DFT results

* CrPt6Bi [P4/mmm]: r2SCAN meta-GGA total magnetic moment per atom 0.50 μ_B/atom
* strontium manganese fluoride (SrMnF₆) [P312, trigonal], lattice parameters set to CaMnF₆ values: SCAN total magnetic moment per atom 0.38 μ_B/atom
* CoNiCu3 [Fmm2], I4mm order: GGA-PBEsol total magnetic moment per atom 0.41 μ_B/atom
* TiTcNiAl [F-43m], on the lattice of TiTcPtAl: WC total magnetic moment per atom 0.00 μ_B/atom
* intermetallic MnIrCoAl [P4/nmm, tetragonal], [001] axis strained uniaxially by +2.4%: MS-B86bl total magnetic moment per atom 1.08 μ_B/atom
* intermetallic MnZn₆Ga₆ [C2/m, monoclinic]: r2SCAN meta-GGA total magnetic moment per atom 0.24 μ_B/atom
* YPt2Ni [P4/mmm]: MS2 total magnetic moment per atom 0.13 μ_B/atom
* OsTlBr6 [R-3m], +0.75% uniaxial strain along [11-20]: GGA-PBEsol total magnetic moment per atom 0.00 μ_B/atom
* chromium manganese arsenide (CrMnAs₂) [Pmn2₁, orthorhombic], biaxially strained by +0.5% in the (100) plane: r2SCAN meta-GGA total magnetic moment per atom 1.06 μ_B/atom
* NbMnAs [P-62m]: v2-sregTM (remark: not the ground state) total magnetic moment per atom 0.48 μ_B/atom
* lithium molybdenum fluoride (Li₂MoF₆) [P312, trigonal], biaxially strained by -1% in the (0001) plane: r2SCAN meta-GGA total magnetic moment per atom 0.22 μ_B/atom
* MoRh2Al3 [P4/mmm]: HLE17 total magnetic moment per atom 0.21 μ_B/atom
* BaLuCuFeO₅ [P4mm, tetragonal]: MVS (remark: not the ground state) total magnetic moment per atom 0.54 μ_B/atom
* HfVSe3Te [Pm], on the lattice of HfTaSe3Te: HSE03 total magnetic moment per atom 0.25 μ_B/atom
* intermetallic Ni₄Co₂AuIn₃ [Pm, monoclinic]: r2SCAN meta-GGA total magnetic moment per atom 0.48 μ_B/atom
* intermetallic V₂ZrCo₃ [P4/mmm, tetragonal]: r2SCAN meta-GGA total magnetic moment per atom 0.83 μ_B/atom
* intermetallic MnCo₂Pt₄Ni [P2/m, monoclinic]: r2SCAN meta-GGA total magnetic moment per atom 1.27 μ_B/atom
* SmHO2 [P21/m]: TASK total magnetic moment per atom 1.25 μ_B/atom
* hafnium platinum vanadium sulfide (HfPtVS₆) [P-31c, trigonal]: rev-vdW-DF2 total magnetic moment per atom 0.11 μ_B/atom
* intermetallic CrPd₃ [I4/mmm, tetragonal], biaxially strained by -2.4% in the (001) plane: rMS-RPBEl total magnetic moment per atom 0.81 μ_B/atom
* intermetallic MnRh₂In [P4/mmm, tetragonal], biaxially strained by +1% in the (001) plane: optB86b-vdW total magnetic moment per atom 1.08 μ_B/atom
* strontium vanadium antimonide (SrVSb₂) [R-3m, rhombohedral], lattice parameters set to SrZrSb₂ values: rVV10 total magnetic moment per atom 0.39 μ_B/atom
* LiCrO2 [C2/m], +1.5% biaxial strain in the (001) plane: HSE06 hybrid DFT total magnetic moment per atom 0.00 μ_B/atom
* Co₂PdGeSi₂ [P4/mmm, tetragonal], pressurized to 12 GPa: MS-PBEl total magnetic moment per atom 0.24 μ_B/atom
* CoIn4 [Im-3m]: GGA-PBEsol total magnetic moment per atom 0.00 μ_B/atom
* intermetallic NbMoNi₂Co₄ [Cmmm, orthorhombic]: OFR2 total magnetic moment per atom 0.09 μ_B/atom
* sodium iron oxide (Na₆Fe₂O₅) [Cm, monoclinic]: r2SCAN meta-GGA total magnetic moment per atom 0.00 μ_B/atom
* molybdenum indium oxide (Mo₃InO₉) [P6mm, hexagonal], ε = +3.6% along [0001], all other strain components zero: HSE06 hybrid DFT total magnetic moment per atom 0.08 μ_B/atom
* manganese cobalt gallium silicide (Mn₄Co₂GaSi) [P-4m2, tetragonal], biaxially strained by +2.4% in the (001) plane: r2SCAN meta-GGA (remark: doubtful: the run may have ended in a false, metastable or unconverged electronic or spin state) total magnetic moment per atom 1.74 μ_B/atom
* CsScMnI6 [P312], -3% biaxial strain in the (0001) plane: PBEsol+SOC total magnetic moment per atom 0.56 μ_B/atom
* V₂ZrS₄Te₂ [P-3m1, trigonal]: rev-vdW-DF2 total magnetic moment per atom 0.23 μ_B/atom
* SrRuTeO6 [P312], -1.5% biaxial strain in the (0001) plane: DFT-LDA total magnetic moment per atom 0.22 μ_B/atom